Task: estimate the r2SCAN+U shifted to the HSE06 gap result for rhombohedral SrFeTi(PO4)3 [R3c].
Answer: lowest photon energy with direct absorption coefficient α_dir ≥ 1 μm⁻¹ 4.20 eV, calculated onset–gap separation (E_onset − E_gap) 0.15 eV, lowest photon energy with direct absorption coefficient α_dir ≥ 10 μm⁻¹ 4.35 eV, direct absorption coefficient at 589 nm 0.00 per μm and limiting efficiency of a 0.5-micrometre-thick solar cell based on the direct absorption spectrum 0.0 %